Computed values

compound & space group & method & result & measured \\
\hline
MnO (manganese monoxide) & P3 & r2SCAN+U & theoretical density 4.36 g/cm³; E_compound − E_competing phases 106 meV per atom & MnO (manganosite, Fm-3m): density 5.36 g/cm³ \\
NaZnAlAs₂ & P3m1 & r2SCAN & theoretical density 4.13 g/cm³; E_compound − E_competing phases -5 meV per atom; atomization energy per atom 2.96 eV/atom & - \\
La₂MoO₆ & C2/m & r2SCAN & theoretical density 6.02 g/cm³; E_compound − E_competing phases 51 meV per atom; atomization energy per atom 6.52 eV/atom & - \\
AgPbF₄ & I4/mcm & r2SCAN & theoretical density 6.83 g/cm³; E_compound − E_competing phases -15 meV per atom; atomization energy per atom 3.50 eV/atom & - \\
KVCl₃ & P6₃/mmc & r2SCAN+U & theoretical density 2.58 g/cm³; E_compound − E_competing phases -18 meV per atom & - \\
AlSe4S2Br3 & P-1 & r2SCAN+D4 & theoretical density 3.32 g/cm³; E_compound − E_competing phases 34 meV per atom & - \\
BaAg2O4 & P42/mmc & r2SCAN+rVV10 & theoretical density 5.47 g/cm³; atomization energy per atom 3.84 eV/atom & - \\
LaGa2Si2 & R-3m & r2SCAN & theoretical density 5.00 g/cm³; E_compound − E_competing phases 116 meV per atom; atomization energy per atom 4.18 eV/atom; density of states at the Fermi level 0.23 per eV per atom & - \\